| crystal | space group | method | net magnetic moment [μB per atom] |
|---|---|---|---|
| Tl2AuSbSe3 | #198 | r2SCAN+rVV10 | 0.00 |